(3 1 0) Cd₄BeTe₅ surface [I4̄] by r2SCAN+rVV10 -> surface energy σ 0.50 J m⁻²
BaAuO₂ [C2/m] by the study of doping limits (r2SCAN, against HSE06's band edges) -> p-type pinning level E_pin − E_VBM -0.17 eV
(0 0 1) AlAsTe surface [Pnma] by r2SCAN+rVV10 -> surface energy σ 0.15 J m⁻²
(0 0 1) Nb₂Se surface [C2/m] by the study of adsorption in BEEF-vdW (on RPBE's structures) -> Bayesian error estimate σ for the adsorption energy of hydrogen (BEEF-vdW) 0.11 eV
Ga2Ge2O7 [P21/c] by HSE06 -> net spin moment 0.00 μ_B/atom
CuHg8Zn7O16 [C2/m], (20-1) surface by r2SCAN -> surface energy σ 0.74 J m⁻²
Ca2In [Pnma] by r2SCAN+rVV10 -> crystallographic density D_x 3.41 g/cm3, formation energy with respect to competing phases 0 meV atom⁻¹, E_coh 2.82 eV per atom, density of states at the Fermi energy 0.65 per eV per atom
Mn₃Pt₁₂In [Im3̄m] by r2SCAN, with faces that a learned potential relaxed and DFT didn't -> formation energy of a 5 nm nanoparticle from MLIP-relaxed slabs (no DFT relaxation) -0.217 eV per atom
Cu2Au5Al [Pbam], (031) surface by r2SCAN -> surface energy σ 1.08 J m⁻²
(0 0 1) AlCl₃ surface [C2/m] by r2SCAN -> valence band maximum below the vacuum level 8.22 eV
(1 1 0) B3 ZnO surface by r2SCAN -> surface energy σ 1.15 J m⁻²
(1 0 0) CdZnGe₂P₄ surface [I4̄] by r2SCAN -> valence band maximum below the vacuum level 5.20 eV
(0 0 1) Zr₄N₅ surface [C2/m] by the study of adsorption in the RPA (on RPBE's orbitals and structures) -> RPA site-preference energy of CO (top minus best other site) 0.04 eV
ZnIn2SnO6 [R3], start: HSE06 by G0W0 from HSE06 (with r2SCAN's spin-orbit coupling added) -> minimum direct G0W0 band gap with spin-orbit coupling (HSE06 starting point) 3.75 eV, minimum direct gap minus fundamental gap (G0W0 on HSE06, with spin-orbit coupling) 0.03 eV
La4Ir2Te [R-3m], (0001) surface by r2SCAN+D4 -> electron work function 2.52 eV
V₂Te₂O₉ [Fdd2] by r2SCAN+rVV10 -> net spin moment 0.00 μ_B/atom
Sr₂Ta₂O₇ [Cmcm] by HSE06 (on a learned potential's structures, which DFT didn't relax again where its forces were small, with any size correction from that potential's own relaxations, and in HSE06's lattice) -> hydrogen interstitial migration energy along the most favorable pathway (HSE06) 0.438 eV
Lu₂Be₂GeO₇ [P4̄2₁m] by r2SCAN -> formation energy per atom -3.08 eV per atom
Tm5Pt4 [Pnma], (010) surface by r2SCAN -> H adsorption energy (r2SCAN) -0.63 eV, ΔE_ads(CO) at the r²SCAN level -1.444 eV, difference in adsorption energy (H minus CO) at the r2SCAN level 0.81 eV
(0001) Hf₄GaAlC₂ surface [P6̄m2] by LDA -> surface energy σ 2.06 J m⁻²
FePd₂Pt₂ [I4/mmm] by r2SCAN -> modulus of elasticity in shear 73 GPa, E 196 GPa
InNbS₂ [P6̄m2] by a learned potential, on slabs that it relaxed and DFT didn't -> ⟨γ⟩_Wulff (MLIP-relaxed slabs, not DFT-relaxed) 0.85 J m⁻², area fraction of the dominant facet family in the Wulff shape (MLIP-relaxed slabs, no DFT relaxation) 37 %, flatness of the Wulff construction from slabs optimized with a machine-learned interatomic potential and not with DFT 1.964, equilibrium crystal shape (ECS) elongation from MLFF-relaxed slabs without DFT relaxation 1, equilibrium morphology sphericity (slabs optimised by ML potential, not by DFT) 0.88
Co2AlSi2 [P-3m1], dilute Cu solute by r2SCAN -> E_sol(Cu) 0.03 eV, ΔH_sol(Cu) at saturation 0.25 eV, volume change per Cu solute atom 3.3 Å^3, ΔH_sol(saturation) − ΔH_sol(elemental reference) 0.22 eV
Cs₂Sn₂O₃ [I2₁3] by r2SCAN -> bulk modulus K 22 GPa
ScHf3N [Pmn21] by PBEsol -> formation energy per atom -0.80 eV per atom
Sr₂GdOsO₆ [C2/m] by r2SCAN -> modulus of elasticity in shear 56 GPa, E 149 GPa
TiTa5C6 [C2/m] by r2SCAN -> V/N 10.9 Å³/atom
La3Fe5O12 [Ia-3d] by r2SCAN -> bulk modulus K 151 GPa
Mg₃₂Pt₁₆AlSn₁₅ [Fmm2] by r2SCAN -> formation energy per atom -0.61 eV per atom
MnTiSe₄ [P2/m] by r2SCAN+rVV10 -> energy barrier for interlayer sliding 1.99 meV/Å²
GaZr4N3 [P63/mmc], dilute Cr solute by r2SCAN -> E_sol(Cr) 1.17 eV, ΔH_sol(Cr) at saturation 1.17 eV, volume change per Cr solute atom 2.4 Å^3
spinel Y₂CdS₄ by r2SCAN -> crystallographic density D_x 3.91 g/cm3, formation energy with respect to competing phases -2 meV atom⁻¹, E_coh 4.97 eV per atom [lab value: density 3.94 g/cm³ (spinel, calculated from X-ray cell)]